crystal  space group  system  theory  remark  result
LiPdH (lithium palladium hydride)  P4/mmm  -  hybrid DFT (HSE06)  -  calculated band gap 0.0 eV
CsLi2BiBr6 (cesium lithium bismuth bromide)  R-3  Ti replacing Bi, 1 out of 4  hybrid DFT (HSE06)  doubtful  calculated widest gap near the Fermi level 2.791 eV